[LDA (VWN)] SnGeTe2 (Pmn21), Bi substituting for Sn, 25% Bi: electronic density of states near the Fermi level (within about 0.4 eV) = 0.214 states/eV per atom
[optB88-vdW] Ta4GeC3 (#215), Va_C^{0}, 64-site supercell: electronic density of states near the Fermi level (within about 0.4 eV) = 0.464 states/eV per atom
[revTPSS] NiPtCo (#129), Pd_Pt, 25% Pd-doped: electronic density of states near the Fermi level (within about 0.4 eV) = 1.146 states/eV per atom, near-EF spin polarization = -58.57 %, total spin magnetic moment of the cell = 11.11 μ_B, max. atomic spin moment ms = 1.814 μ_B
[PBE] Ga3Te4 (#141), Sn_Ga (6-fold site), 1 out of 12: electronic density of states near the Fermi level (within about 0.4 eV) = 0.354 states/eV per atom
[r2SCAN] Ti3WC2 (Ima2), neutral Ti vacancy (site 2 of 2), 24-atom cell: electronic density of states near the Fermi level (within about 0.4 eV) = 0.539 states/eV per atom
[r2SCAN] chromium disilicide (#139), Re_Cr, 1 out of 9: electronic density of states near the Fermi level (within about 0.4 eV) = 0.124 states/eV per atom
[r2SCAN] CdPt6Li (#123): electronic density of states near the Fermi level (within about 0.4 eV) = 0.666 states/eV per atom
[PBEsol] Sn2CuAgNi4 (#166), Co_Ni (next to 1 Ag, 3 Cu, 6 Ni and 4 Sn), 25% cobalt-substituted, +1.6% equibiaxial strain in (0001) ∥ cubic {111}: electronic density of states near the Fermi level (within about 0.4 eV) = 0.743 states/eV per atom, near-EF spin polarization = -21.25 %, total spin magnetic moment of the cell = 0.919 μ_B, max. atomic spin moment ms = 0.755 μ_B
[PBE] Pb2Li7 (#65), Sb_Pb (next to 13 Li and 1 Pb), 1 out of 8: electronic density of states near the Fermi level (within about 0.4 eV) = 0.223 states/eV per atom
[PW91] NbTa5C6 (#47): electronic density of states near the Fermi level (within about 0.4 eV) = 0.314 states/eV per atom
[PBE] Pd5Ti3 (#123), Mg_Ti (next to 10 Pd and 4 Ti), 1 out of 12: electronic density of states near the Fermi level (within about 0.4 eV) = 0.788 states/eV per atom
[r2SCAN+rVV10] InAl2N2P (P3m1), C substituting for N (next to 3 Al and 1 In), 25% C: electronic density of states near the Fermi level (within about 0.4 eV) = 0.183 states/eV per atom
[PW91] Ta2NbC3 (P-3m1): electronic density of states near the Fermi level (within about 0.4 eV) = 0.326 states/eV per atom
[PBEsol] In6Ag4Rb (#187), Hg_Ag (9-fold site), 8.33% Hg-doped: electronic density of states near the Fermi level (within about 0.4 eV) = 0.345 states/eV per atom
[r2SCAN] Al4WTi (#38), W_Ti^{0}, 36-site supercell: electronic density of states near the Fermi level (within about 0.4 eV) = 0.553 states/eV per atom
[SCAN] IrRuO4 (#113), Ru_Ir^{0}, 24-site supercell: electronic density of states near the Fermi level (within about 0.4 eV) = 0.465 states/eV per atom
[LDA] Al10MoW (#149), Va_Al^{0} (site 5 of 5), 36-site supercell (remark: doubtful: the average over energy may be far from the value at the Fermi level itself, and can even change the other way): electronic density of states near the Fermi level (within about 0.4 eV) = 0.279 states/eV per atom
[r2SCAN] Ga3Zr (#139), Al_Ga (site 2 of 2), 3.7% Al-doped: electronic density of states near the Fermi level (within about 0.4 eV) = 0.272 states/eV per atom
[rev-vdW-DF2] SnNbS4 (#156): electronic density of states near the Fermi level (within about 0.4 eV) = 0.329 states/eV per atom
[PBEsol] Ni7Fe3Mn2 (#69), Ag_Ni (next to 4 Fe, 4 Mn and 4 Ni), 7.14% Ag-doped: electronic density of states near the Fermi level (within about 0.4 eV) = 1.039 states/eV per atom, near-EF spin polarization = -15.29 %, total spin magnetic moment of the cell = 35.9 μ_B, max. atomic spin moment ms = 2.851 μ_B
[LDA] YFe2Si2 (I4/mmm), Sb substituting for Si, 1 in 10 (remark: doubtful): electronic density of states near the Fermi level (within about 0.4 eV) = 0.821 states/eV per atom
[PBEsol] hexagonal close-packed osmium, biaxially strained by +1.5% in the (0001) plane: electronic density of states near the Fermi level (within about 0.4 eV) = 0.606 states/eV per atom
[GFN1-xTB (tight binding)] Pt2ZrSe6 (#164), I_Se (site 2 of 3), 1 out of 24: electronic density of states near the Fermi level (within about 0.4 eV) = 0.703 states/eV per atom
[PBEsol] HfTiN2 (P4/mmm), Cl substituting for N (next to 4 Hf and 2 Ti), under +2% of biaxial strain in the (001) plane, 1 in 16: electronic density of states near the Fermi level (within about 0.4 eV) = 0.412 states/eV per atom
[r2SCAN] InAl3 (#166), biaxially strained by -1.5% in the (111) plane (remark: doubtful): electronic density of states near the Fermi level (within about 0.4 eV) = 0.402 states/eV per atom
[PBE] AlW2N (#194), C_N, 1 out of 8: electronic density of states near the Fermi level (within about 0.4 eV) = 0.580 states/eV per atom
[SCAN] zirconium(IV) telluride (#164), biaxially strained by +1% in the (0001) plane: electronic density of states near the Fermi level (within about 0.4 eV) = 0.285 states/eV per atom
[r2SCAN] Mo3W (#123): electronic density of states near the Fermi level (within about 0.4 eV) = 0.545 states/eV per atom
[LDA] NbVC2 (#187): electronic density of states near the Fermi level (within about 0.4 eV) = 0.822 states/eV per atom, max. atomic spin moment ms = 0.001 μ_B
[PBE] AlB2As2P (#156): electronic density of states near the Fermi level (within about 0.4 eV) = 0.113 states/eV per atom
[LDA] AuCoSi2 (#31), Cu_Au, 25% Cu-doped (remark: doubtful: the average over energy may be far from the value at the Fermi level itself, and can even change the other way): electronic density of states near the Fermi level (within about 0.4 eV) = 0.326 states/eV per atom
[PBE+D3(BJ)] NbSSe (Pm), Bi substituting for Nb (next to 2 S and 4 Se), 25% Bi: electronic density of states near the Fermi level (within about 0.4 eV) = 0.504 states/eV per atom